Simulation summary

NaYCu2O4 (Cmmm) was studied in r2SCAN+rVV10, where its mean atomic volume equals 11 Å³ per atom.